Computed values

indium phosphide
functional: PBE0
NAC-corrected ω_max at Γ: 347 cm^-1
long-wavelength LO phonon frequency ωLO: 347 cm^-1
experimental value: zone-centre LO phonon = 344 cm⁻¹ (298 K)

beryllonite (sodium beryllium phosphate) (P21/c)
functional: HSE06
calculated bandgap: 7.59 eV

Cd1 Eu1 Ge1 S4 (Ama2)
functional: r²SCAN
volume per atom: 24.1 Å^3/atom

tetragonal cesium superoxide
functional: GGA-PBE
calculated bandgap: 0.00 eV